| formula | symmetry | system | functional | remark | result |
|---|---|---|---|---|---|
| Y₄Ir₂Pd(0001) | R3̄m | 15.6 Å film | HSE06 | doubtful: it includes the strain energy of another functional's geometry | surface energy 0.97 J/m² |
| La₂Ir₄Sn₃Ge | P4̄m2 | neutral H interstitial, 30-atom cell | HSE06 | - | density of states within about 0.4 eV of the Fermi level 0.379 states/eV per atom |
| La₂Rh₂Bi | P4/mbm | - | WC | doubtful | density of states within about 0.2 eV of the Fermi level 0.711 states/eV per atom |
| Mg2Rh2Si | P4/mbm | - | PBEsol | - | density of states within about 0.2 eV of the Fermi level 0.457 states/eV per atom; shear modulus (Hill average) 53.34 GPa; Young's modulus (Hill average) 140.6 GPa; elastic constant C11 221.2 GPa; elastic constant C12 169.6 GPa; elastic constant C13 63.24 GPa |